Calculated properties

crystal, space group, functional, volume per atom [Å³/atom]
intermetallic Zr3Rh3AlSn2, P-62m, GGA-PBE, 18.6
AgCoMn2Se4 (silver cobalt manganese selenide), I-4, r²SCAN, 23.9